First-principles data

According to PBEsol ΔSCF on r2SCAN+rVV10 geometries, an F atom (bonded to C, and to Hf of the surface; F-C 1.43 Å, F-surface Hf 2.43 Å) of intact adsorbed hexafluorobutadiene on clean m-HfO₂(001) (coverage 0.95 × 10¹⁴ cm⁻²) (remark: its lab check passed, but had no case like this; the surface is metastable, as it has a lower form; at best metastable, as a reacted form is lower; a bond of the surface opens) has a F 1s core-level binding energy (CLBE, from the surface's pre-adsorption vacuum level, aligned to one measured peak) of 692.82 eV.
According to RPBE//r2SCAN+rVV10, the reaction GaBr3* → GaBr3(g) at the added Ga atom (originally bonded to 6 F) on (01-12) surface of GaF₃ with one extra GaF₃ unit (surface unit cell of 2.01 nm²) (remark: not checked against measurements) has a desorption energy of the etching product of 0.20 eV.
According to PW6B95-D3(BJ)//ωB97X-D3(BJ), the gas-phase oxygen atom transfer (OAT) reaction of Pt(CH₃)₂(CO)₂ with N₂O forming PtO(CH₃)₂(CO)₂ and N₂ (remark: the same calculation in ωB97M-V missed its lab check on transition metals' reaction enthalpies; a species has a lower, rearranged form) has a molar reaction enthalpy Δ_rH at T = 298 K of 74.4 kJ/mol.
At the DD-PBE0 on HSE06 geometries level, Al_Hf-W_Hf in HfZrO₄ (HZO) in Pc, No. 7 (polar orthorhombic phase, Hf and Zr in alternate (001) planes, charge 0, spin 1/2, about C1 symmetry, nucleus: O with 1 W at 2.04 Å, 2 Zr at 2.15 to 2.34 Å and 1 Hf at 2.31 Å, 2.04 Å from the atom with the most spin) shows an isotropic hyperfine interaction with the oxygen-17 nucleus of 0.31 MHz, a ¹⁷O dipolar hyperfine coupling T (A∥ = a_iso + 2T) of -5.17 MHz, a C_Q(¹⁷O) of -2.11 MHz and a Voronoi spin population of the atom of 0.042 electrons.
According to r2SCAN on r2SCAN+rVV10 geometries, an F atom (bonded to Ti, and to Ir of the surface; F-Ti 1.93 Å, F-surface Ir 2.14 Å) of intact adsorbed TiF4 on Ir(111), with a quarter layer of O in fcc hollows (2×2) (coverage 0.98 per nm²) (remark: partly dissociated, with a bond stretched by over 18%; a bond of the surface opens) has a ground-state Bader charge of F of -0.67 e, a Bader charge of F with the core hole (hole charge included) of -0.03 e and a Bader electron gain ΔN of the adsorbate in response to core ionization (overestimates the transferred charge) of 0.45.
According to rev-vdW-DF2, the reaction WCl₅(g) + 5/2 CH₃OH(g) → W(s) + 5/2 HCHO(g) + 5 HCl(g) (remark: this method missed its lab check, putting depositions too far uphill) has an electronic contribution to the reaction energy of 3.61 eV, a thermodynamic driving force as ΔG of reaction at 200 °C, each gas at 1 bar of 0.47 eV, a thermodynamic driving force as ΔG of reaction at 300 °C, each gas at 1 bar of -0.05 eV and a thermodynamic driving force as ΔG of reaction at 400 °C, each gas at 1 bar of -0.57 eV.
According to RPBE//r2SCAN+rVV10, the reaction HfH* + F* + SiH4(g) → HfH2* + SiH3F(g) at a top Hf atom (originally bonded to 6 F) on (-111) surface of HfF₄ (surface unit cell of 1.78 nm²) (remark: not checked against measurements) has a reaction energy for uptake of the ligand of 1.06 eV.
According to PBEsol, Vac_S-Hᵢ in 2H-tungsten disulphide in P6₃/mmc, No. 194 (2H polytype, at the measured lattice, charge -1, C3v symmetry, local vibrational mode: the 2nd highest of 2, 2-fold degenerate) (remark: the ground state's spin is unsure) has a harmonic vibrational frequency of 560 cm⁻¹.
At the HISS level, an oxygen vacancy (V_O) in the vicinity of the β-Ga₂O₃(-201)/amorphous SiO₂ interface (1.7 Å into the β-Ga2O3 from interface 1, total charge +1, reaction: H in the O vacancy → the vacancy + H on a nearby anion) (remark: one path at one site in one model; an end point may not be fully relaxed; not checked against measurements) shows a forward barrier height of 1.77 eV, a backward barrier of 1.66 eV and a reaction energy (negative = exothermic) of 0.11 eV.
At the PBEsol level, α-PbO₂-structured TiO₂ with 1 La_Ti and 1 Sb_Ti substitutions in 16 formula units (lowest-energy configuration found, zero stress) (remark: the same calculation in r2SCAN+rVV10 missed its lab check; the rutile cell is partly reconstructed; the rutile cell can't hold a distortion that may lower it; the α-PbO2-type cell is partly reconstructed; these methods wrongly put other TiO2 phases below rutile; the α-PbO2-type cell's phonons weren't tested) shows an energy relative to rutile of -53.6 meV per formula unit.
At the r2SCAN+rVV10 level, the ligand transfer F* + TiBr4 → Br* + TiFBr3, which hands Br to a top Si atom (originally bonded to 3 O and 1 F) on α-cristobalite SiO₂(101), θ(F) = 4.9 nm⁻² (surface unit cell of 1.63 nm²) shows a product-state length of the new Br-Si bond of 2.17 Å.
At the PBEsol level, W diffusion along the coincidence interface of Mo(001) with TiN(001) (8:9 surface unit cells, twist angle 45°, in-plane strain in TiN of -0.7% and -0.7%) (remark: the same calculation in r2SCAN missed its lab check; an idealized interface) shows an Arrhenius activation energy for diffusion along [010], including any point-defect formation term of 2.44 eV, an Arrhenius activation energy for diffusion along [-100], including any point-defect formation term of 2.44 eV, an activation energy in the easiest direction minus the bulk value of -2.03 eV and an activation energy in the easiest direction minus the bulk value, plus the segregation energy of -1.87 eV.
At the r2SCAN level, an N vacancy near the heterointerface of Al₀.₅Ga₀.₅N grown pseudomorphically on GaN(0001) (d = 4.1 Å from interface 2 into Al₀.₅Ga₀.₅N, the N face (000-1) of GaN against Al₀.₅Ga₀.₅N, Al_2Ga_2 coordination) (remark: one site in one model; shallow levels aren't counted) shows a charge state stable throughout the band gap of GaN of 1 e.
At the r2SCAN+rVV10 level, an adsorbed 5-atom Co cluster on the clean hexagonal La₂O₃ (0001) facet (minimum-energy surface-parallel geometry) shows a shortest intracluster Co–Co distance of 2.24 Å, a distance to the nearest surface O atom of 1.86 Å, a Σq_Bader over the cluster atoms of 0.30 e, a net spin magnetization of the cluster by Hirshfeld partitioning of 9.3 μB and an adhesion energy relative to the free cluster frozen in its supported geometry (positive = bound) of 5.87 eV.
According to HSE06, F_O-Y_Ti in anatase (titania) (lowest-energy structure taken separately for each charge) (remark: not checked against measurements) has a defect relaxation volume for q = 0 of 16.0 Å^3, a strain derivative of the formation energy in charge state 0 under tensile biaxial strain in the (001) plane of -212 meV/%, a strain derivative of the defect formation energy for uniaxial stress along [100] (tensile strain positive), charge state 0, minimum over defect orientations of -125 meV/% and a highest slope of formation energy vs. tensile strain among defect orientations, uniaxial stress along [100], charge 0 of -43 meV/%.
At the r2SCAN+rVV10 level, a Ta atom (in C8H24N4Ta; bonded to 4 N, and to O of the surface) of the adsorbed product of the step O-H* + Ta(NMe2)5 → O-Ta(NMe2)4* + HNMe2 on hydroxylated bixbyite In₂O₃(111) surface with 3.4 bridging OH groups per nm² (coverage 0.56 × 10¹⁴ cm⁻²) (remark: the product may have lower forms) shows a d_min(Ta–N) of 1.97 Å, a maximum bond distance r_max(Ta–N) of 2.30 Å, a distance from adsorbate Ta to the bonded surface O atom of 1.82 Å and a height relative to the topmost heavy atom of the surface before adsorption of 1.8 Å.